With rVV10, we obtain for ordered W₀.₂₅Mo₀.₇₅Se₀.₂₅Te₁.₇₅ [P3m1, No. 156] (+0.75% (0001) biaxial strain) a mh* (harmonic average over directions) of 1.128 m₀, a strain energy per atom of 1.290 meV/atom and a direction-averaged in-plane stress σip (positive for tension) of 1.051 GPa.